Computed values

optB88-vdW//r2SCAN+rVV10 gives an inhibitor layer of aniline (bound by aniline + OH* → C6H6N* + H2O) on GaN(0001) fully covered by OH and H2O in a 3:1 ratio, one per top Ga site (lateral cell area: 1.05 nm²) (remark: r2SCAN+rVV10 missed its lab check on layers' densities and losses; sensitive to the site; some protons have moved; the slab has a lower form; this layer may not form) a coverage-dependent reaction energy per added molecule (0 to 1 molecules per nm²) of -0.02 eV.

transition-state theory on ωB97M-V//r2SCAN+rVV10 gives the reaction O-[C6H12BO2]* + Hf(NMe2)4 → O-Hf(NMe2)3* + [C6H12BO2]NMe2 (Hf(NMe2)4 = tetrakis(dimethylamido)hafnium) at a full inhibitor layer of pinacolborane (bound by HBpin + H* → BC6H12O2* + H2; 3.3 per nm²), less one molecule per cell, on a-HfO2 with a surface OH coverage of 6.7 per nm² (surface cell area 1.19 nm², p = 10 Pa) (remark: not checked against measurements; from a constrained structure, not a true saddle; one patch of a glass that a learned potential made; the true top may be higher; with estimated vibrations) an Arrhenius activation energy E_a with the adsorbed state as initial state, T = 250 °C of 1.21 eV, a lg(k/s⁻¹) for the reaction starting from the adsorbed state, 250 °C of -4.2, a log10 of the back-reaction rate constant in s⁻¹ at 250 °C of 7.0 and a log10 of the fraction of impinging molecules that react at 250 °C of -14.0.

r2SCAN+rVV10 gives the reaction MoO2Br2 → MoO2Br* + Br* at a full inhibitor layer of bis(dimethylamino)dimethylsilane (bound by SiMe2(NMe2)2 → SiC4H12N* + C2H6N*; 1.3 per nm²) on clean (110) facet of W (lateral cell area: 1.48 nm²) (remark: not checked against measurements; a lower path may exist; from a constrained structure, not a true saddle; the inhibitors move aside, over an unknown barrier; the top may be a constrained point on the way into the layer) a transition-state energy relative to the separated reactants of -0.69 eV and an inhibitor-induced shift in transition-state energy (inhibited minus uninhibited surface, each at its best site) of 4.87 eV.

transition-state theory on r2SCAN+rVV10 gives the reaction [C8H17O3P]H* + MoCl5 → [C8H17O3P]MoCl4* + HCl at a full inhibitor layer of octylphosphonic acid (bound by OctPO3H2 + OH* → PC8H18O3* + H2O; 4.1 per nm²), less one molecule per cell, on a-SiO2 with a surface OH coverage of 4.1 per nm² (surface cell area 1.45 nm², p = 10 Pa) (remark: not checked against measurements; from a constrained structure, not a true saddle; one patch of a glass that a learned potential made; the products lie above the transition state; the reference layer relaxed to a lower form; the slab has a lower form; with estimated vibrations) a log10(A / s⁻¹) for the reaction from the adsorbed state at 400 °C of 11.8 and a lg(k/s⁻¹) for the reaction starting from the adsorbed state, 400 °C of 3.4.

transition-state theory on r2SCAN+rVV10 gives the reaction [C5H4N]* + Mo(cht)(CO)3 → [C5H4N]Mo(cht)(CO)2* + CO (Mo(cht)(CO)3 = tricarbonyl(cycloheptatriene)molybdenum) at a full inhibitor layer of pyridine (bound by pyridine → C5H4N* + ½ H2; 4.5 per nm²) on TiN (100), bare (surface cell area 1.78 nm², p = 10 Pa) (remark: not checked against measurements; from a constrained structure, not a true saddle; its electronic state is in doubt; the final products' energy is unknown; with estimated vibrations) a base-10 logarithm of the per-site net rate in s⁻¹ at 150 °C, assuming no competing reactions of -63.3, a base-10 logarithm of the per-site net rate in s⁻¹ at 250 °C, assuming no competing reactions of -51.8 and a base-10 logarithm of the per-site net rate in s⁻¹ at 350 °C, assuming no competing reactions of -44.0.

rev-vdW-DF2//r2SCAN+rVV10 predicts that the reaction MoOCl3* + H2 → MoHCl3(OH)* on hydroxylated monoclinic ZrO2(-111) slab with 4.5 bridging OH groups per square nanometre, bearing the O-H* + MoOCl4 → O-MoOCl3* + HCl product (lateral cell area: 1.33 nm²) (remark: not checked against measurements) has a reaction barrier from the adsorbed state of 1.98 eV, a transition-state energy relative to the separated reactants of 1.83 eV and a reaction energy before product desorption, relative to the separated reactants of 0.75 eV.

transition-state theory on r2SCAN+rVV10 (no better than guessing on published processes) predicts that the initial uptake of (1-ethyl-1,4-cyclohexadiene)(ethylbenzene)ruthenium with no inhibitor on Ru(0001) (bare) vs. amorphous HfO2 (bare) (precursor partial pressure 10 Pa) (remark: this method missed its lab check on sticking probabilities; first steps on ideal surfaces, not a film's selectivity; one patch of a glass that a learned potential made; the limits are for a further step that takes 1 s or no time; this approach missed its lab check on selectivity; uptake on Ru(0001) may be too high; uptake on bare HfO2 is rough) has a lower limit of log10 of the uptake rate on ruthenium (0001) over that on bare HfO2 at 250 °C of 0.0 and an upper estimate of the decadic logarithm of the uptake-rate ratio of Ru(0001) to unterminated HfO2 at 250 °C of 2.9.

transition-state theory on optB88-vdW//r2SCAN+rVV10 predicts that the reaction Ru(tmm)(CO)3 → Ru(tmm)(CO)2* + CO (Ru(tmm)(CO)3 = tricarbonyl(trimethylenemethane)ruthenium) at a full inhibitor layer of 3-hexyne (bound by hexyne + H* → C6H11*; 2.8 per nm²), less one molecule per cell, on Co native oxide surface model: wurtzite CoO(0001), 5.7 OH/nm², all bridging (surface cell area 1.40 nm², p = 10 Pa) (remark: not checked against measurements; an unconfirmed saddle; this method nearly closes the oxide's gap; with estimated vibrations) has a base-10 logarithm of the per-site net rate in s⁻¹ at 150 °C, assuming no competing reactions of -9.6, a base-10 logarithm of the per-site net rate in s⁻¹ at 250 °C, assuming no competing reactions of -7.9 and a base-10 logarithm of the per-site net rate in s⁻¹ at 350 °C, assuming no competing reactions of -6.7.

transition-state theory on r2SCAN+rVV10 predicts that the reaction Ru(cymene)(chd·H)* + H2 → Ru(chd·H)(H2)* + cymene (with the co-reactant's H-H bond parted) on amorphous TiO2 with 4.1 OH per nm², carrying the product of O-H* + Ru(cymene)(chd) → O-Ru(cymene)(chd·H)* (1.46 nm² cell, gas at 10 Pa) (remark: not checked against measurements; a lower path may exist; an approximate top, which may be no true saddle; one patch of a glass that a learned potential made; with estimated vibrations) has a log10(A / s⁻¹) for the reaction from the adsorbed state at 250 °C of 11.4 and a lg(k/s⁻¹) for the reaction starting from the adsorbed state, 250 °C of -4.7.

rev-vdW-DF2//r2SCAN+rVV10 gives the reaction Ru(acac)2(CO)2 → Ru(acac)(CO)2* + acac* (Ru(acac)2(CO)2 = bis(acetylacetonato)dicarbonylruthenium) on clean (111) facet of Cu (lateral cell area: 1.48 nm²) (remark: r2SCAN+rVV10 missed its lab check on barriers; a higher saddle may lie on the way) a transition-state energy relative to the separated reactants of -0.90 eV.

r2SCAN+rVV10 predicts that the reaction [C6H9]* + RuO4 → [C6H9]O2RuO2* at a full inhibitor layer of 1-hexyne (bound by BuCCH → C6H9* + ½ H2; 6.3 per nm²), less one molecule per cell, on clean (0001) facet of Ru (lateral cell area: 1.57 nm²) (remark: not checked against measurements) has a reaction energy before product desorption, relative to the separated reactants of -2.48 eV.

transition-state theory on optB88-vdW//r2SCAN+rVV10 gives the reaction C4H10O3P* + H* → BuPO3H2 at a full inhibitor layer of butylphosphonic acid (bound by BuPO3H2 + OH* → PC4H10O3* + H2O; 1.4 per nm²) on amorphous WO3 with 4.1 OH per nm² (a model of tungsten's native oxide) (1.46 nm² cell) (remark: r2SCAN+rVV10 missed its lab check on layers' densities and losses; one patch of a glass that a learned potential made; the reference surface relaxed to a lower form) a base-10 logarithm of the per-site net rate in s⁻¹ at 150 °C, assuming no competing reactions of -9.7, a base-10 logarithm of the per-site net rate in s⁻¹ at 250 °C, assuming no competing reactions of -3.9, a base-10 logarithm of the per-site net rate in s⁻¹ at 350 °C, assuming no competing reactions of 0.1 and a base-10 logarithm of the per-site net rate in s⁻¹ at 450 °C, assuming no competing reactions of 2.9.

transition-state theory on HSE06-D3(BJ)//r2SCAN+rVV10 gives the reaction Hf(OtBu)4 → Hf(OtBu)3* + OtBu* (with one of the surface's OH pulled off it and onto the Hf in the product's settled form; Hf(OtBu)4 = tetrakis(tert-butoxo)hafnium) on a-InGaZnO4 with a surface OH coverage of 6.9 per nm² (surface cell area 2.33 nm², p = 10 Pa) (remark: r2SCAN+rVV10 missed its lab check on sticking probabilities; a lower path may exist; includes a rearrangement of the surface; one patch of a glass that a learned potential made; the adsorbed molecule has a nearly broken bond; the product can fall back, so it assumes a further step that takes 1 s; the slab has a lower form; with estimated vibrations) a base-10 logarithm of the per-site net rate in s⁻¹ at 150 °C, assuming no competing reactions of -10.5, a base-10 logarithm of the per-site net rate in s⁻¹ at 250 °C, assuming no competing reactions of -8.7, a base-10 logarithm of the per-site net rate in s⁻¹ at 350 °C, assuming no competing reactions of -7.6 and a base-10 logarithm of the per-site net rate in s⁻¹ at 450 °C, assuming no competing reactions of -7.6.

rev-vdW-DF2//r2SCAN+rVV10 gives the reaction Si-H* + Si3H8 → Si-SiH3* + SiH3(SiH3) on (110)-oriented silicon terminated with one hydrogen per topmost surface atom (lateral cell area: 1.25 nm²) (remark: r2SCAN+rVV10 missed its lab check on barriers) a reaction barrier from the adsorbed state of 2.33 eV and a transition-state energy relative to the separated reactants of 1.97 eV.

RPBE//r2SCAN+rVV10 gives an inhibitor layer of 3-hexyne (bound by hexyne → C6H9* + ½ H2) on uncovered cubic TaN(100) in a distorted form (lateral cell area: 1.54 nm²) (remark: r2SCAN+rVV10 missed its lab check on layers' densities and losses; its electronic state is in doubt) a saturated surface coverage, with filling stopped when sites run out or the energy gain per further molecule is more than 1.5 eV below that of the first of 2.6 molecules per nm².

HSE06-D3(BJ)//r2SCAN+rVV10 predicts that the reaction O-H* + MoF6 → O-MoF5* + HF at a full inhibitor layer of ethanol (bound by EtOH + OH* → C2H5O* + H2O; 5.4 per nm²) on a-Al2O3 with a surface OH coverage of 7.2 per nm² (lateral cell area: 1.11 nm²) (remark: not checked against measurements; from a constrained structure, not a true saddle; one patch of a glass that a learned potential made; the slab has a lower form) has an inhibitor-induced shift in transition-state energy (inhibited minus uninhibited surface, each at its best site) of 0.73 eV.

transition-state theory on optB88-vdW//r2SCAN+rVV10 predicts that the reaction Ru(C6H6)(chd·H)* + H2 → RuH(C6H6)* + chd·H2 on amorphous MoO3 with 4.1 OH per nm² (a model of molybdenum's native oxide), carrying the product of O-H* + Ru(C6H6)(chd) → O-Ru(C6H6)(chd·H)* (surface cell area 1.46 nm², p = 10 Pa) (remark: not checked against measurements; a lower path may exist; one patch of a glass that a learned potential made; the precursor's own reaction is doubtful; with estimated vibrations) has a base-10 logarithm of the per-site net rate in s⁻¹ at 150 °C, assuming no competing reactions of -16.4, a base-10 logarithm of the per-site net rate in s⁻¹ at 250 °C, assuming no competing reactions of -12.3, a base-10 logarithm of the per-site net rate in s⁻¹ at 350 °C, assuming no competing reactions of -9.8 and a base-10 logarithm of the per-site net rate in s⁻¹ at 450 °C, assuming no competing reactions of -8.1.

r2SCAN+rVV10 predicts that (tert-butyl)phosphine adsorbed on Si0.5Ge0.5(100)(2×1) at 1 ML Cl coverage (one Cl on each dimer atom) (lateral cell area: 1.22 nm²) (remark: a lower, reacted state exists; one random arrangement of the alloy) has a shortest distance from the molecule's P to the surface's Si of 2.34 Å.

r2SCAN+rVV10 gives the reaction MoCl5 → MoCl4* + Cl* at a full inhibitor layer of aniline (bound by aniline + OH* → C6H6N* + H2O; 3.3 per nm²) on hydroxylated h-La2O3(0001) with 10.0 OH nm⁻² (lateral cell area: 1.20 nm²) (remark: an unconfirmed saddle; other bonds change too; the inhibitors move aside, over an unknown barrier; the slab has a lower form; the surface has many forms, and lower ones may exist) a d(Mo–O) of the reacting pair at the TS of 2.90 Å, a d(Cl–La) of the reacting pair at the TS of 3.66 Å and a d(Mo–Cl) of the reacting pair at the TS of 2.39 Å.

optB88-vdW//r2SCAN+rVV10 predicts that (cyclopentadienyl)indium adsorbed on a full inhibitor layer of aniline (bound by aniline → C6H6N* + ½ H2; 2.6 per nm²), less one molecule per cell, on clean (110) facet of Mo (lateral cell area: 1.54 nm²) (remark: not checked against measurements) has a molecular ΔE_ads (negative for binding) of -1.65 eV.

optB88-vdW//r2SCAN+rVV10 gives the reaction AlMe2(OiPr) → AlMe(OiPr)* + Me* (AlMe2(OiPr) = isopropoxodimethylaluminium) on model Ru native oxide: disordered RuO2 overlayer on Ru(0001), 3.8 OH per nm² (lateral cell area: 1.57 nm²) (remark: not checked against measurements; a structure isn't fully relaxed; its electronic state is in doubt; one patch of a glass that a learned potential made; the reference surface relaxed to a lower form) a reaction energy before product desorption, relative to the separated reactants of -3.34 eV.

transition-state theory on optB88-vdW//r2SCAN+rVV10 predicts that the reaction Hf(OtBu)4 → Hf(OtBu)3* + OtBu* (opening one of the surface's Si-N bonds; Hf(OtBu)4 = tetrakis(tert-butoxo)hafnium) on amorphous Si3N4 with F and NH surface densities of 4.3 and 4.3 nm⁻², respectively (surface cell area 1.16 nm², p = 10 Pa) (remark: r2SCAN+rVV10 missed its lab check on sticking probabilities; a higher saddle may lie on the way; crowded by its periodic images; its edge-sharing tetrahedra may be unusually reactive; one patch of a glass that a learned potential made; the product can fall back, so it assumes a further step that takes 1 s; the slab has a lower form; with estimated vibrations) has a base-10 logarithm of the per-site net rate in s⁻¹ at 150 °C, assuming no competing reactions of -3.7, a base-10 logarithm of the per-site net rate in s⁻¹ at 250 °C, assuming no competing reactions of -5.4, a base-10 logarithm of the per-site net rate in s⁻¹ at 350 °C, assuming no competing reactions of -7.5 and a base-10 logarithm of the per-site net rate in s⁻¹ at 450 °C, assuming no competing reactions of -9.0.

transition-state theory on rev-vdW-DF2//r2SCAN+rVV10 predicts that the reaction Si-H* + MoCl5 → Si-Cl* + MoHCl4 on 4H-SiC(0001), with one H on each top Si atom (0.98 nm² cell, gas at 10 Pa) (remark: this method missed its lab check on sticking probabilities; on the hexagonally stacked one of this polytype's two terraces) has a base-10 logarithm of the per-site net rate in s⁻¹ at 150 °C, assuming no competing reactions of -13.7, a base-10 logarithm of the per-site net rate in s⁻¹ at 250 °C, assuming no competing reactions of -11.3, a base-10 logarithm of the per-site net rate in s⁻¹ at 350 °C, assuming no competing reactions of -9.6 and a base-10 logarithm of the per-site net rate in s⁻¹ at 450 °C, assuming no competing reactions of -8.3.